DFT results

Within r2SCAN, cubic Laves phase Rh2Gd is found to have a log moment slope with log volume of 0.14 and a hydrostatic bulk modulus of 163 GPa. Within r2SCAN, intermetallic FeRh3Ga2 (P-3m1, no. 164) is found to have a log moment slope with log volume of 0.35 and a hydrostatic bulk modulus of 215 GPa.